rhombohedral Mn₂Cr₃AlSe₈ (R3̄m), neutral missing Mn atom, 28-atom cell by PBEsol+U => total magnetic moment per cell 31 Bohr magnetons, largest single-site spin moment (m_max) 4.434 Bohr magnetons
tetragonal NaHg₂GaO₄ (I4̄2m) by r²SCAN => V/N 15.4 Å³ per atom
(010)-oriented monoclinic ordered Sn₀.₂₅Ge₀.₇₅Se₀.₇₅Te₀.₂₅ surface (Cm), 8.1 Å film by HSE06 => electron affinity χ 3.82 eV
CsBr3 (R-3m), (11-20) surface, 12.8 Å film by r²SCAN => electron affinity χ 4.32 eV
tetragonal NiGa₅ (I4/mcm), Au on the Ni site, 1 in 4 by vdW-DF3-opt2 (remark: doubtful) => N(E) within ~0.4 eV of EF 0.241 states/eV per atom
monoclinic V₁₁Ru (C2/m), W on the vanadium site (site 1 of 5), 1 in 22 by GGA-PBEsol => N(E) within ~0.4 eV of EF 1.262 states/eV per atom
orthorhombic LaNiAuSn₂ (Cmme), Bi on the Sn site (5-fold site), 1 in 12 by r2SCAN+SOC => N(E) within ~0.4 eV of EF 0.395 states/eV per atom
monoclinic InGa₃Al₂N₆ (C2), O on the N site (site 1 of 3), 1 in 18 by r²SCAN => a 10.13 Å, unit-cell edge length b 4.564 Å, unit-cell parameter c 6.422 Å, ⟨dNN⟩ (dopant site, 4-fold coordination) 2.039 Å, relative variation of the volume per atom 0.841 %